{"compound": "Ga vacancy near the interface of SiO2 on the polar faces of Al0.25Ga0.75N", "system": "in Al0.25Ga0.75N, 1.2 Å from interface 2 (Al0.25Ga0.75N (000-1), N face, against SiO2), 4 N neighbours", "method": "hybrid DFT (HSE06)", "remark": "one site in one model; shallow levels aren't counted; the defect moves or rebonds away from this site; includes a wider rearrangement of the stack", "stable charge with the Fermi level at the VBM of Al0.25Ga0.75N [e]": 4, "stable charge with the Fermi level at the CBM of Al0.25Ga0.75N [e]": -3}